Calculated properties

With MACE-MPA-0+D3(BJ) (machine-learned potential), we obtain for a neutral vanadium antisite on the niobium site in Ta₆NbVC₄ (P3m1) (48-atom cell, μi = μi(pure element)) a formation energy E_f of 0.34 eV. With DFT-PBEsol, we obtain for the neutral point defect V_Zr (8-fold site) in Zr₃SiO₈ (I-42m) (24-atom cell, μi = μi(pure element)) a formation energy E_f of 17.04 eV. With vdW-DF-cx, we obtain for a neutral Pd vacancy (8-fold site) in MgY2Pd3Al4 (P-4m2) (40-atom cell, from the pure elements) (remark: doubtful: it includes the strain energy of another functional's geometry) a formation energy E_f of 2.62 eV. With DFT (r2SCAN), we obtain for the neutral point defect V_O (site 2 of 8) in ordered Mg₀.₁₂₅Zn₀.₈₇₅O (R3m) (48-atom cell, μi = μi(pure element)) a formation energy E_f of 4.11 eV. With hybrid DFT (HSE06), we obtain for the neutral point defect V_La (12-fold site) in La₆RhSn₂ (P31m) (27-atom cell, μi = μi(pure element)) (remark: doubtful: it includes the strain energy of another functional's geometry) a formation energy E_f of 1.01 eV. Calculations on the neutral point defect Zn_Hg (next to 3 Se and 1 Te) in HgZnSeTe (R3m) (32-atom cell, μi = μi(pure element)) with hybrid DFT (HSE06) (remark: doubtful: it includes the strain energy of another functional's geometry) yield a formation energy E_f of -0.87 eV. Calculations on a neutral Bi-on-Au antisite (site 2 of 2) in Au4In10Bi (P-1) (30-atom cell, from the pure elements) with r²SCAN+SOC (remark: doubtful: it includes the strain energy of another functional's geometry) yield a formation energy E_f of 1.75 eV. With DFT-PBEsol, we obtain for the neutral point defect V_Sb (4-fold site) in LaIrRhSb₂ (P4/nmm) (30-atom cell, μi = μi(pure element)) a formation energy E_f of 2.45 eV. With hybrid DFT (HSE06), we obtain for the neutral point defect Oᵢ in CsPb₂F₅ (I4/mmm) (32-atom cell, μi = μi(pure element)) a formation energy E_f of 1.45 eV. Calculations on the neutral point defect V_In (site 3 of 5) in ordered In₀.₆₂₅Ga₀.₃₇₅P (Cm) (32-atom cell, μi = μi(pure element)) with DFT (LDA) (remark: doubtful: it includes the strain energy of another functional's geometry) yield a formation energy E_f of 4.17 eV. Calculations on the neutral point defect Nᵢ in defect wurtzite HC₂N₃ (48-atom cell, μi = μi(pure element)) with hybrid DFT (HSE06) yield a formation energy E_f of 7.51 eV. With DFT-PBEsol, we obtain for the neutral point defect Hᵢ in Hf₂CrN₃ (Immm) (30-atom cell, μi = μi(pure element)) a formation energy E_f of 1.65 eV.